Computed values

Compound  Space group  Case  Method  Remark  Result
Ca2BiTaO6  I4/m  at 10 GPa  PBE  -  lattice constant a 5.676 Å; lattice constant c 8.363 Å; density 6.978 g/cm³; mean distance to the nearest neighbour 2.092 Å; shortest distance from O to its first shell of neighbours 1.959 Å; longest distance from O to its first shell of neighbours 1.978 Å
TiSiO4  Cmmm  (001) biaxial strain, ε = -1%  LDA  -  electron effective mass 0.83 electron masses
Sn3HfO8  P2  -  PBEsol  without LO-TO splitting  highest zone-center phonon 733 cm⁻¹
PtSTe  P3m1  at 1.5 GPa  r2SCAN+D3(BJ)  -  density of states within about 0.2 eV of the Fermi level 0.223 states/eV per atom; mean Fermi velocity 4.705 10⁵ m/s